compound; symmetry; case; functional; remark; result
amorphous In-Ga oxide (In:Ga = 3:1); -; "O atom (bonded to 4 In; 3.89 Å from the defect) at an O vacancy holding two H (charge 0; as two H on metals; the missing O was bonded to 2 In and 2 Ga; nearest metals Ga at 1.8 Å, In at 2.3 Å, Ga at 2.5 Å, In at 2.6 Å and Ga at 3.5 Å)"; HSE06 on r2SCAN geometries; "such values missed their lab check; a learned potential made the glass"; quadrupole coupling C_Q of ¹⁷O -2.06 MHz
cubic gallium(III) arsenide; -; point defect Rh_Ga, energetically preferred configuration in each charge state; r2SCAN; the spin is unsure; "relaxation volume (charge 0) -2.3 Å³; slope of the formation energy with tensile biaxial strain in the (001) plane (charge 0, minimum over orientations) -52 meV/%; slope of the formation energy with tensile biaxial strain in the (001) plane (charge 0, maximum over orientations) 44 meV/%; slope of the formation energy with tensile strain under uniaxial stress along [110] (charge 0, minimum over orientations) -26 meV/%; slope of the formation energy with tensile strain under uniaxial stress along [110] (charge 0, maximum over orientations) 22 meV/%"
rutile SnO2; P42/mnm; Al on Sn's site next to Al on Sn's site, charge 0, spin 1, about C1 symmetry, nucleus: Al with 6 O at 1.84 to 2.12 Å, part of the defect, 2.12 Å from the atom with the most spin; HSE06; the isotropic part lacks core polarization; "isotropic ²⁷Al hyperfine coupling a -12.7 MHz; axial ²⁷Al hyperfine coupling b (A∥ = a + 2b) -0.43 MHz"
monoclinic ZrO2; P21/c; Al on Zr's site next to F on O's site, charge +1, spin 1/2, on the O site with 3 Zr at a mean 2.09 Å, about C1 symmetry, nucleus: O with 3 Zr at 2.13 to 2.24 Å and 1 O at 2.38 Å, with the most spin; r2SCAN on HSE06 geometries; a lower, rearranged state exists; "quadrupole coupling eQVzz/h of ¹⁷O -10.1 MHz; net spin on the atom (in its Voronoi cell) 0.638 electrons"
amorphous In-Ga-O with In:Ga = 1:5; -; "O atom (bonded to 1 In and 2 Ga; 2.70 Å from the defect) at an O vacancy (charge +2; the missing O was bonded to 3 Ga; nearest metals Ga at 2.2 Å, Ga at 2.3 Å, Ga at 2.3 Å, Ga at 3.4 Å and In at 3.4 Å)"; r2SCAN; "not checked against measurements; a learned potential made the glass; without the cell's charged background, about 0.2 eV higher per unit of positive charge; with the core hole its sign may differ"; "initial-state O 1s binding-energy shift (relative to its element's mean in the defect-free film) 0.23 eV; initial-state O 1s binding-energy shift (relative to the same atom without the defect) 0.35 eV"
the reaction Sc(Me-amd)Cp2* → Sc(CH3NC(CH3)NCH2)Cp2* + H* on Al/Sc-terminated Al3Sc(111) precovered with 15.3 Al per nm²; -; 2.03 nm² cell, Me-amd: N,N'-dimethylacetamidinate; harmonic transition-state theory on rev-vdW-DF2; "this method missed its lab check on clean surfaces' barriers; the surface itself rearranges; the layer rearranges into a higher form than its reference, and a lower one may exist; only an estimate, as no saddle converged; may be too fast, as any rise to the separated fragments isn't counted"; "log10 of the forward rate constant in s⁻¹ (200 °C) -2.4; log10 of the forward rate constant in s⁻¹ (300 °C) 0.1; log10 of the forward rate constant in s⁻¹ (400 °C) 1.8; log10 of the reaction probability per collision from the gas (300 °C) -10.3"
hydroxylated wurtzite ZnO(10-10), with 3.0 terminal OH, 3.0 bridging OH and 3.0 H2O per nm²; -; "surface O atom (bonded to Zn, and to Si of the adsorbate; accepting 2 H bonds from O; 0.1 Å above the adsorbate-free surface's top heavy atom) beside the adsorbed product of the step O-H* + Si2Cl6 → O-Si(SiCl3)Cl2* + HCl (SiCl3 = trichlorosilyl), coverage 0.75 per nm²"; HSE06 ΔSCF on r2SCAN+rVV10 geometries; "its lab check passed, but had no case like this; the product may have lower forms"; "core-level O 1s binding energy (from the vacuum level of the adsorbate-free surface, calibrated to one measured line) 535.71 eV; core-level O 1s binding-energy shift (relative to the substrate's own line) 0.76 eV"
amorphous In-Zn-O with In:Zn = 1:2; -; "O atom (bonded to 2 In and 2 Zn; 2.78 Å from the defect) at an O vacancy (charge +2; the missing O was bonded to 2 In and 2 Zn; nearest metals In at 2.4 Å, Zn at 2.5 Å, Zn at 2.7 Å, In at 2.8 Å and Zn at 2.9 Å)"; r2SCAN; "such values missed their lab check; a learned potential made the glass; includes a lasting rearrangement of the glass"; "quadrupole coupling C_Q of ¹⁷O 2.63 MHz; field-gradient asymmetry η 0.64"
clean anatase TiO2(101) surface; -; "surface Ti atom (bonded to 5 O, and to N of the adsorbate; 0.7 Å below the adsorbate-free surface's top heavy atom) beside intact adsorbed benzotriazole, coverage 0.86 × 10¹⁴ cm⁻²"; r2SCAN ΔSCF on r2SCAN+rVV10 geometries; "its lab check passed, but had no case like this; less sure, as electrons probably drifted into a level that the hole pulls down; less sure for a transition metal in a compound"; "core-level Ti 2p3/2 binding-energy shift (relative to the substrate's own line) -0.02 eV; final-state (screening) part of the Ti 2p3/2 shift (relative to the substrate's own line) 0.16 eV"
α-quartz silicon dioxide; P3221; B_Si-Zr_Si, charge 0, spin 1/2, about C1 symmetry, nucleus: Si with 4 O at 1.60 to 1.62 Å, 3.32 Å from the atom with the most spin; DD-PBE0 on HSE06 geometries; -; net spin on the atom (in its Voronoi cell) 0.000 electrons
O vacancy near the interface of the (001) face of monoclinic HfO2 on amorphous SiO2; -; 6.0 Å into the amorphous SiO2 from interface 1, total charge 0, reaction: Si-Si + NH3 → Si-NH2 + H-Si; r2SCAN; "one path at one site in one model; not checked against measurements"; "energy of the initial state relative to the neutral site alone and NH3 in the gas 0.02 eV; energy of the transition state relative to the neutral site alone and NH3 in the gas 1.92 eV; energy of the final state relative to the neutral site alone and NH3 in the gas -0.33 eV"
hexagonal La2O3; P-3m1; Ge on La's site next to Si on La's site, charge +1, spin 1/2, about C1 symmetry, nucleus: Ge with 3 O at 1.80 to 1.87 Å, part of the defect and with the most spin; HSE06; this charge is never the stable one; "quadrupole coupling eQVzz/h of ⁷³Ge -27.7 MHz; field-gradient asymmetry η 0.25; net spin on the atom (in its Voronoi cell) 0.496 electrons; net s spin on the atom (in its PAW sphere) 0.174 electrons; net p spin on the atom (in its PAW sphere) 0.160 electrons; net d spin on the atom (in its PAW sphere) 0.006 electrons"
zinc-blende AlAs; F-43m; vanadium (V, which isn't a vacancy) on Al's site, net spin 2 μB at charge 0 and 3 μB at charge -1; r2SCAN; such values missed their lab check; emission width at 0 K (hole capture at charge -1) 0.15 eV
gaseous GeCl3(OiPr); -; name: trichloro(isopropoxy)germane; binary-encounter-Bethe (BEB) theory on G0W0 levels//ωB97X-D3(BJ); not checked against measurements; "total electron-impact ionization cross section at 100 eV 22.1 Å²; total electron-impact ionization cross section at 200 eV 17.3 Å²; total electron-impact ionization cross section at 500 eV 10.1 Å²; total electron-impact ionization cross section at 1000 eV 6.07 Å²"
shorted ferroelectric capacitor with P4mm PbZr0.5Ti0.5O3(001) meeting the terminal Rh plane of RhAl(001) at both interfaces; -; 17 cation planes thick, ending in (Zr,Ti)O2, ordered alloy, CsCl-type RhAl strained to fit the film, abrupt single-domain model; LDA on r2SCAN+rVV10 geometries; "the same calculation in HSE06 missed its lab check; the electrode is strained by up to 5.2%; carriers spilled into the film in r2SCAN+rVV10, so barriers and fields reflect a pinned band edge, not the interface"; "electron barrier (interface that the polarization points away from) 1.10 eV; electron barrier (interface that the polarization points toward) -0.20 eV; hole barrier (interface that the polarization points away from) 1.26 eV; hole barrier (interface that the polarization points toward) 2.56 eV"
monoclinic gallium(III) oxide; -; H_i-O_i, total spin moment of 1 μB in the 0 charge state and 0 μB in the -1 charge state, with a metastable structure in the -1 charge state; HISS; "one charge is never the lowest (negative U); such barriers missed their lab check, and real ones can be far lower"; "classical capture barrier from the configuration-coordinate curves (electron capture at charge 0) 0.00 eV; Marcus capture barrier (electron capture at charge 0) 0.00 eV"
MoO2Br2 on Si-terminated tetragonal MoSi2(112) with 6.5 preadsorbed Br atoms per nm²; -; lateral cell area: 1.24 nm²; optB88-vdW//rev-vdW-DF2; "the same calculation in rev-vdW-DF2 missed its lab check on clean surfaces; the surface itself rearranges; it may split as it lands; the layer has a lower arrangement that the search missed"; adsorption energy (negative if bound) -2.06 eV
amorphous Ga-Zn-O with Ga:Zn = 5:1; -; "Ga atom (bonded to 4 O; 3.32 Å from the defect) at interstitial H (charge +1; as a hydroxyl; nearest metals Ga at 2.3 Å, Ga at 2.3 Å, Ga at 2.5 Å, Ga at 3.3 Å and Ga at 3.3 Å)"; HSE06 on r2SCAN geometries; "such values missed their lab check; a learned potential made the glass"; quadrupole coupling C_Q of ⁷¹Ga 38.1 MHz
water attack on cluster-modeled InAs (In(OH)2(H2O)-AsH2) with In-As bond rupture in aqueous solution; -; pure-water hydrolysis, 4 explicit water molecules added; LC-ωPBE-D3(BJ)/SMD//B3LYP-D4; "this method missed its lab check; includes the metal's uptake of water; the metal may hold too few waters"; "Gibbs energy of the reactant complex relative to the separated reactants (25 °C) -9.8 kJ/mol; Gibbs energy of the first transition state relative to the separated reactants (H transfer, 25 °C) 73.6 kJ/mol; Gibbs energy of the intermediate relative to the separated reactants (with the bond whole and no new group other than water on the metal, 25 °C) 28.4 kJ/mol; Gibbs energy of the product complex relative to the separated reactants (25 °C) 35.0 kJ/mol"
Mg-doped Pbcn HfO2 with 3.12% of the cation sites substituted, charge-compensating vacancies on 1.56% of the O sites and additional uncompensated vacancies on 1.56% of the O sites; -; zero external stress, random alloy modelled by one Hf31MgO62 SQS; PBEsol; not checked against measurements; "shortest edge of the pseudocubic cell 4.911 Å; middle edge of the pseudocubic cell 5.191 Å; longest edge of the pseudocubic cell 5.687 Å"
alpha-Al2O3; R-3c; Mg on Al's site next to Mg on Al's site, charge -1, spin 1/2, about C1 symmetry, nucleus: Al with 6 O at 1.83 to 1.95 Å, 1.95 Å from the atom with the most spin; HSE06; -; "quadrupole coupling eQVzz/h of ²⁷Al 2.45 MHz; field-gradient asymmetry η 0.69; net spin on the atom (in its Voronoi cell) -0.006 electrons; net s spin on the atom (in its PAW sphere) -0.002 electrons; net p spin on the atom (in its PAW sphere) -0.003 electrons; net d spin on the atom (in its PAW sphere) -0.002 electrons"
zincblende SiGe; -; point defect Co_Si, an ordered alloy, charge 0, spin 1/2, about C3v symmetry, nucleus: Si with 4 Ge at 2.39 to 2.40 Å, 7.84 Å from the atom with the most spin, mean of 3 alike; HSE06; "may be spin-contaminated; the isotropic part lacks core polarization"; "principal ²⁹Si hyperfine value (smallest in size) -3.46 MHz; principal ²⁹Si hyperfine value (middle in size) -3.57 MHz; principal ²⁹Si hyperfine value (largest in size) -4.37 MHz"
α-PdCl2 (110); -; reaction Pd(OH)* + Cl* → Pd vacancy + PdCl(OH)(g) at a top Pd atom (originally bonded to 4 Cl), A = 1.55 nm² per surface cell; HSE06-D3(BJ)//r2SCAN+rVV10; "not checked against measurements; another spin state is close in energy"; desorption energy of the etch product 5.48 eV
adsorbate-free Rh(111); -; "surface Rh atom (bonded to 9 Rh, and to Si of the adsorbate; 0.1 Å above the adsorbate-free surface's top heavy atom) beside the adsorbed product of the step SiMe3(NMe2) → SiMe3* + NMe2*, coverage 1.01 × 10¹⁴ cm⁻²"; PBEsol ΔSCF on r2SCAN+rVV10 geometries; "its lab check passed, but had no case like this; the product may have lower forms"; "core-level Rh 3d5/2 binding energy (from the Fermi level, calibrated to one measured line) 306.95 eV; core-level Rh 3d5/2 binding-energy shift (relative to the substrate's own line) -0.27 eV"